Simulation summary

According to SCAN, monoclinic Cd<sub>3</sub>ZnTe<sub>2</sub>Se<sub>2</sub> (space group Pm) (under biaxial strain of -2.25% in the (001) plane) has a calculated direct gap E<sub>g</sub>,dir of 0.772 eV.
According to r2SCAN+rVV10, orthorhombic LaOH (space group Fddd) has an average volume per atom of 17.3 Å3/atom.